Computed values

[DFT-r2SCAN] CoPtPdNi in P2/m, no. 10: avg. NN distance at the Co site (12 neighbors) = 2.659 angstrom
[DFT-PBEsol] FePd4Co4 in C2/m, no. 12: avg. NN distance at the Co site (12 neighbors) = 2.598 angstrom
[DFT-PBEsol] Pd4Co3Sn2 in C2/m: avg. NN distance at the Co site (12 neighbors) = 2.720 angstrom
[DFT-PBEsol] CoPtNi4 in C2/m, no. 12: avg. NN distance at the Co site (12 neighbors) = 2.497 angstrom